Simulation summary

Within transition-state theory on r2SCAN+rVV10, the reaction O-H* + HfCp(OMe)3 → O-Hf(OMe)3* + CpH (HfCp(OMe)3 = (cyclopentadienyl)trimethoxohafnium) at a full inhibitor layer of bis(dimethylamino)dimethylsilane (bound by SiMe2(NMe2)2 + H* → SiC4H12N* + C2H7N; 1.7 per nm²) on amorphous HfO2 with 6.7 OH per nm² (1.19 nm² cell, gas at 10 Pa) (remark: not checked against measurements; one patch of a glass that a learned potential made; with estimated vibrations) is found to have a log10 of the net rate per site in s⁻¹, ignoring competing reactions (150 °C) of -8.9, a log10 of the net rate per site in s⁻¹, ignoring competing reactions (250 °C) of -8.7 and a log10 of the net rate per site in s⁻¹, ignoring competing reactions (350 °C) of -8.5.

Within r2SCAN+rVV10 on rev-vdW-DF2 geometries, an ordered monolayer of the phosphonic acid C6H7O3P (R-PO(OH)2 → RPO3* + H2, R = phenyl) on Cu(111) (clean surface) (coverage 3.64 molecules nm⁻², 1 per surface cell) (remark: this kind of calculation missed its lab check; such changes were mostly too negative) is found to have a change in work function on coating of -0.84 eV.

Within harmonic transition-state theory on RPBE//rev-vdW-DF2, the reaction CF2O* → CFO* + F* on Rh(111) (remark: no saddle was found on the path) is found to have a log10 of the backward rate constant in s⁻¹ (300 °C, per site at unit coverages) of 7.1 and a log10 of the reaction probability per collision from the gas (300 °C) of -7.1.

Within r2SCAN with half a core hole, an O atom (neighbours In at 2.06 Å (which has 5 O), In at 2.13 Å (5 O), In at 2.21 Å (5 O), In at 2.45 Å (5 O); 2.4 Å from the defect) at an O vacancy (charge +2; the missing O was bonded to 2 In and 2 Ga; nearest metals Ga at 2.2 Å, In at 2.3 Å, In at 2.5 Å, Ga at 2.8 Å and Zn at 3.3 Å) in amorphous phase of In-Ga-Zn-O with 4:1:1 cation stoichiometry (1 eV smearing, energy calibration from the experimental ZnO peak position) (remark: such values missed their lab check; a learned potential made the glass; includes a lasting rearrangement of the glass) is found to have an onset of the O K-edge absorption (where the cross-section reaches 0.25 Mb) of 531.28 eV, a centroid of the O K-edge absorption (over 528 to 548 eV) of 538.20 eV, a peak energy of the O K-edge absorption (1st of 5 peaks) of 533.3 eV, a peak energy of the O K-edge absorption (2nd of 5 peaks) of 535.7 eV, a peak energy of the O K-edge absorption (3rd of 5 peaks) of 538.8 eV and a peak energy of the O K-edge absorption (4th of 5 peaks) of 540.6 eV.

the O-site Cl dopant in amorphous InGaZnO (In/Ga/Zn = 1/2/1) (on a threefold-coordinated O site with Ga (1.84, 1.87 Å) and Zn (2.33 Å) neighbors in the pristine host) was studied in r2SCAN (remark: a learned potential made the glass; not checked against measurements; one site in one model), where its transition level below conduction band (+1/-1) equals -0.98 eV.

Within r2SCAN+rVV10, EtSH adsorbed on 4H-SiC(0001), with one H on each top Si atom (molecular adsorption, coverage 1.02 nm⁻²) (remark: not checked against measurements) is found to have an adsorption energy (negative if bound) of -0.25 eV.

Within ωB97M-V//ωB97X-D3(BJ), the TaOF2 + F⁺ dissociation channel of isolated TaOF3⁺ (remark: not checked against measurements) is found to have a dissociation energy at 0 K of 12.16 eV.

NH adsorbed on Al/Ir-terminated IrAl(110) was studied in RPBE//rev-vdW-DF2 (remark: the same calculation in rev-vdW-DF2 missed its lab check), where its formation energy (against NH3(g) and H2(g)) equals 0.40 eV.

Within ωB97M-V//ωB97X-D3(BJ), gaseous NbEtCl3 (name: trichloro(ethyl)niobium) (remark: not checked against measurements) is found to have an adiabatic electron affinity of 2.12 eV.

Within r2SCAN+rVV10//rev-vdW-DF2, the reaction Ti(CH3NCH2)(N(CH3)2)2(Cp)* → Ti(N(CH3)2)2(Cp)* + CH3NCH2* on N/Ti-terminated TiN(100) (remark: this method puts whole depositions too far uphill) is found to have a reaction energy (each species adsorbed separately) of -0.07 eV.

Within r2SCAN-D4//PBE0-D3(BJ), the gas-phase reaction Ta(nPr)F4 → TaHF4 + propene (remark: not checked against measurements; the saddle lies below the separated products) is found to have an activation enthalpy at 298 K (one step) of 122.4 kJ/mol.

Within HSE06 + one-dimensional multiphonon theory, Mn on Ga's site next to a vacancy of Ga in wurtzite GaN [P63mc] (net spin 2 μB at charge -1 and 3 μB at charge -2) (remark: the spin is unsure; may be a broken-symmetry spin state; the carrier changes its orbital on the way; from an extrapolated curve; other routes probably dominate; such values missed their lab check badly, and real capture can be far faster) is found to have a direct multiphonon capture cross-section at 300 K (electron capture at charge -1) of 1.6e-21 cm², a direct multiphonon capture cross-section at 150 K (electron capture at charge -1) of 1.9e-22 cm², a direct multiphonon capture cross-section at 450 K (electron capture at charge -1) of 6.8e-21 cm², a direct multiphonon capture coefficient at 300 K (electron capture at charge -1) of 4.2e-14 cm³/s and an activation energy of the capture cross-section near 300 K (electron capture at charge -1) of 0.09 eV.